DFT results

amorphous In-Ga oxide (In:Ga = 1:1), Ga atom (neighbours O at 1.82, 1.83 and 1.90 Å; H at 1.62 Å; nearest metal Ga at 3.15 Å; 1.62 Å from the defect) at an O vacancy holding one H (charge +1; as H on metal; the missing O was bonded to 1 In and 2 Ga; nearest metals Ga at 1.7 Å, In at 2.2 Å, Ga at 2.8 Å, In at 3.4 Å and Ga at 3.6 Å); HSE06 on r2SCAN geometries (remark: such values missed their lab check; a learned potential made the glass; includes a lasting rearrangement of the glass); quadrupole coupling C_Q of ⁷¹Ga: 17.6 MHz; field-gradient asymmetry η: 0.69
amorphous oxide of In and Ga in the atomic ratio 1:2, Ga atom (bonded to 4 O; to 5 O without the defect; 3.70 Å from the defect) at interstitial H (charge -1; as H on metal; nearest metals In at 1.8 Å, Ga at 2.1 Å, Ga at 3.1 Å, Ga at 3.4 Å and Ga at 3.7 Å); LAK on r2SCAN geometries (remark: such values missed their lab check; a learned potential made the glass; usually not the lowest form at this charge); quadrupole coupling C_Q of ⁷¹Ga: -22.1 MHz
amorphous oxide with a metal composition of In:Ga:Zn = 10:1:1, Ga atom (bonded to 4 O; to 5 O without the defect; 2.26 Å from the defect) at an O vacancy (charge +2; the missing O was bonded to 2 In and 1 Ga; nearest metals In at 2.0 Å, In at 2.2 Å, Ga at 2.3 Å, In at 3.6 Å and Zn at 3.8 Å); HSE06 on r2SCAN geometries (remark: such values missed their lab check; a learned potential made the glass; includes a lasting rearrangement of the glass); quadrupole coupling C_Q of ⁷¹Ga: -13.6 MHz
amorphous InGaZnO4 of low density (5.24 g/cm³), Ga atom (neighbours O at 1.84, 1.85, 1.86 and 1.86 Å; nearest metal In at 3.04 Å; 1.95 Å from the defect) at an O vacancy (charge +2; the missing O was bonded to 2 In, 1 Ga and 1 Zn; nearest metals Zn at 1.9 Å, Ga at 2.0 Å, In at 2.3 Å, In at 3.1 Å and In at 3.6 Å); LAK on r2SCAN geometries (remark: such values missed their lab check; a learned potential made the glass; includes a lasting rearrangement of the glass); quadrupole coupling C_Q of ⁷¹Ga: 6.6 MHz; field-gradient asymmetry η: 0.85
amorphous oxide with a metal composition of In:Ga:Zn = 1:3:2, Ga atom (bonded to 4 O; 3.06 Å from the defect) at an O vacancy holding two H (charge 0; as two H on metals; the missing O was bonded to 2 In and 1 Ga; nearest metals In at 1.8 Å, Ga at 1.8 Å, In at 2.3 Å, Ga at 3.1 Å and Ga at 3.2 Å); r²SCAN (remark: such values missed their lab check; a learned potential made the glass); quadrupole coupling C_Q of ⁷¹Ga: 12.7 MHz; field-gradient asymmetry η: 0.71
amorphous oxide with a metal composition of In:Ga:Zn = 3:1:1, Ga atom (bonded to 4 O at 1.83 to 1.86 Å), defect-free, quenched sample 2; r2SCAN with semicore states (remark: such values missed their lab check; a learned potential made the glass); quadrupole coupling C_Q of ⁷¹Ga: 16.9 MHz
Ga2O3 in the amorphous state, Ga atom (bonded to 6 O; 3.52 Å from the defect) at interstitial H (charge +1; as a hydroxyl; nearest metals Ga at 2.3 Å, Ga at 2.4 Å, Ga at 2.4 Å, Ga at 2.8 Å and Ga at 3.0 Å); HSE06 on r2SCAN geometries (remark: such values missed their lab check; a learned potential made the glass); quadrupole coupling C_Q of ⁷¹Ga: -13.5 MHz
amorphous In-Ga-Zn oxide (In:Ga:Zn = 1:2:1), Ga atom (neighbours O at 1.80, 1.85 and 1.86 Å; H at 1.58 Å; nearest metal Zn at 2.98 Å; 1.58 Å from the defect) at an O vacancy holding one H (charge -1; as H on metal; the missing O was bonded to 3 Ga; nearest metals Ga at 1.4 Å, Zn at 2.0 Å, Ga at 2.3 Å, Zn at 3.0 Å and Ga at 3.2 Å); LAK on r2SCAN geometries (remark: such values missed their lab check; a learned potential made the glass; metals trap two of the electrons, and in HSE06 such forms are almost never as stable as charge +1); quadrupole coupling C_Q of ⁷¹Ga: 9.7 MHz; field-gradient asymmetry η: 0.69
amorphous oxide of In and Ga in the atomic ratio 1:5, Ga atom (bonded to 5 O at 1.91 to 1.98 Å), defect-free, quenched sample 2; HSE06 on r2SCAN geometries (remark: such values missed their lab check; a learned potential made the glass); quadrupole coupling C_Q of ⁷¹Ga: 26.0 MHz
amorphous oxide with a metal composition of In:Ga:Zn = 1:3:6, Ga atom (bonded to 5 O; 3.49 Å from the defect) at interstitial H (charge -1; as H on metal; nearest metals Ga at 1.6 Å, Zn at 1.9 Å, Ga at 2.5 Å, Zn at 3.2 Å and Zn at 3.5 Å); HSE06 on r2SCAN geometries (remark: such values missed their lab check; a learned potential made the glass; usually not the lowest form at this charge; the sign means little, as η is near 1); quadrupole coupling C_Q of ⁷¹Ga: -13.0 MHz
amorphous oxide with a metal composition of In:Ga:Zn = 1:4:1, Ga atom (bonded to 4 O; 3.65 Å from the defect) at an O vacancy holding one H (charge +1; as H on metal; the missing O was bonded to 1 In and 2 Ga; nearest metals Ga at 1.7 Å, Ga at 1.9 Å, In at 2.2 Å, Ga at 3.4 Å and In at 3.4 Å); LAK on r2SCAN geometries (remark: such values missed their lab check; a learned potential made the glass); quadrupole coupling C_Q of ⁷¹Ga: 13.1 MHz
amorphous oxide of Ga and Zn in the atomic ratio 1:1, Ga atom (bonded to 4 O; 3.74 Å from the defect) at interstitial H (charge -1; as a hydroxyl; nearest metals Zn at 2.3 Å, Ga at 2.3 Å, Ga at 2.5 Å, Ga at 3.2 Å and Zn at 3.3 Å); r²SCAN (remark: such values missed their lab check; a learned potential made the glass; it may ionize in a larger cell; metals trap two of the electrons, and in HSE06 such forms are almost never as stable as charge +1; includes a lasting rearrangement of the glass); quadrupole coupling C_Q of ⁷¹Ga: 21.1 MHz; field-gradient asymmetry η: 0.34
amorphous oxide with a metal composition of In:Ga:Zn = 2:2:1, Ga atom (bonded to 4 O; 2.44 Å from the defect) at interstitial H (charge -1; as a hydroxyl; nearest metals Ga at 2.4 Å, Zn at 2.4 Å, Ga at 2.6 Å, In at 2.8 Å and Zn at 2.9 Å); LAK on r2SCAN geometries (remark: such values missed their lab check; a learned potential made the glass; it may ionize in a larger cell; metals trap two of the electrons, and in HSE06 such forms are almost never as stable as charge +1); quadrupole coupling C_Q of ⁷¹Ga: -11.3 MHz
amorphous Ga-Zn oxide (Ga:Zn = 2:1), Ga atom (bonded to 4 O; 2.98 Å from the defect) at interstitial H (charge +1; as a hydroxyl; nearest metals Ga at 2.4 Å, Zn at 2.5 Å, Ga at 2.7 Å, Ga at 2.8 Å and Zn at 2.8 Å); HSE06 on r2SCAN geometries (remark: such values missed their lab check; a learned potential made the glass); quadrupole coupling C_Q of ⁷¹Ga: 13.5 MHz
amorphous oxide with a metal composition of In:Ga:Zn = 4:2:3, Ga atom (bonded to 5 O; to 4 O without the defect; 3.23 Å from the defect) at an O vacancy holding one H (charge -1; as H on metal; the missing O was bonded to 3 In and 1 Zn; nearest metals In at 2.2 Å, In at 2.2 Å, Zn at 2.3 Å, In at 2.3 Å and Ga at 3.2 Å); LAK on r2SCAN geometries (remark: such values missed their lab check; a learned potential made the glass; it may ionize in a larger cell; metals trap two of the electrons, and in HSE06 such forms are almost never as stable as charge +1); quadrupole coupling C_Q of ⁷¹Ga: 17.6 MHz
amorphous oxide of In and Ga in the atomic ratio 2:1, Ga atom (bonded to 4 O; 3.80 Å from the defect) at interstitial H (charge +1; as a hydroxyl; nearest metals Ga at 2.4 Å, In at 2.7 Å, Ga at 2.8 Å, Ga at 3.0 Å and In at 3.2 Å); r²SCAN (remark: such values missed their lab check; a learned potential made the glass); quadrupole coupling C_Q of ⁷¹Ga: -23.6 MHz; field-gradient asymmetry η: 0.81
amorphous oxide with a metal composition of In:Ga:Zn = 5:1:6, Ga atom (bonded to 4 O; 2.68 Å from the defect) at interstitial H (charge -1; as a hydroxyl; nearest metals Zn at 2.5 Å, In at 2.6 Å, In at 2.6 Å, Ga at 2.7 Å and Zn at 2.9 Å); r²SCAN (remark: such values missed their lab check; a learned potential made the glass; it may ionize in a larger cell; metals trap two of the electrons, and in HSE06 such forms are almost never as stable as charge +1); quadrupole coupling C_Q of ⁷¹Ga: 16.7 MHz; field-gradient asymmetry η: 0.49
amorphous In-Ga-Zn oxide (In:Ga:Zn = 1:1:4), Ga atom (bonded to 4 O at 1.79 to 1.89 Å), defect-free, quenched sample 3; r2SCAN with semicore states (remark: such values missed their lab check; a learned potential made the glass; the sign means little, as η is near 1); quadrupole coupling C_Q of ⁷¹Ga: 11.9 MHz
amorphous oxide of Ga and Zn in the atomic ratio 5:1, Ga atom (bonded to 5 O at 1.90 to 2.00 Å), defect-free, quenched sample 1; HSE06 on r2SCAN geometries (remark: such values missed their lab check; a learned potential made the glass; the sign means little, as η is near 1); quadrupole coupling C_Q of ⁷¹Ga: -16.1 MHz